Computed values

Task: estimate the r²SCAN+rVV10 result for P-6m2 WN(10-10) on P21/c Ag2SiS3(001) (remark: this method failed a lab check: work of separation).
Answer: work of separation 0.450 J m-2

Task: estimate the r²SCAN+rVV10 result for the interface between Ru(0001) and YVO4(110) (remark: this method failed a lab check: a work of adhesion's change between two substrates).
Answer: work of separation 1.13 J m-2, work of adhesion (lesser of the work of separation and twice the metal surface energy) 1.13 J m-2 and contact angle θ 131 °

Q: What does r²SCAN+rVV10 give for P6/mmm NdGa2(10-11) on P63/mmc Mg(10-10), fit 3?
A: The work of separation is 1.53 J m-2, the closest atomic contact across the interface is 2.62 Å and the contact potential is 0.277 eV.

Q: What does r²SCAN+rVV10 give for the hexagonal Ti(0001)/tetragonal TaO2(100) interface?
A: The work of separation is 4.18 J m-2, the closest atomic contact across the interface is 2.03 Å and the contact potential is 0.466 eV.

Q: What does DFT (r2SCAN) give for phosphorus in platinum at 700 K?
A: The lowest site segregation energy ΔE_seg is -2.20 eV and the volume increase per atom of solute in solid solution is 1.05 Å3.

Task: estimate the r²SCAN+rVV10 with HSE06 band edges result for the orthorhombic LaLuO3(100)/tetragonal CuInSe2(110) heterointerface.
Answer: valence band offset of the film with respect to the substrate -2.18 eV and conduction band offset of the film with respect to the substrate 3.63 eV

Q: What does hybrid DFT (HSE06) give for Aurivillius-phase barium bismuth tantalate [No. 139]?
A: The calculated band-gap energy is 3.5 eV.

Q: What does GW (G0W0 from HSE06) give for Cd4TeS3 [No. 160] (start: HSE06)?
A: The calculated band-gap energy is 1.2 eV.

Q: What does r²SCAN+rVV10 give for I4/mmm HfH2(101) on P-421m AgYTe2(100) (remark: this method failed a lab check: work of separation)?
A: The work of separation is 1.06 J m-2.

Q: What does DFT (r2SCAN) give for hafnon (hafnium silicate)?
A: The bulk modulus B0 is 237 GPa.

Q: What does r²SCAN+rVV10 give for Fm-3m HfO2(111) on F-43m GaN(110)?
A: The work of separation is 2.12 J m-2, the closest atomic contact across the interface is 1.87 Å and the interface dipole (ID) is -0.00999 eV.

Task: estimate the r²SCAN+rVV10 result for the cubic LaRh2(111)/cubic InSb(111)A interface (remark: this method failed a lab check: work of separation).
Answer: work of separation 2.59 J m-2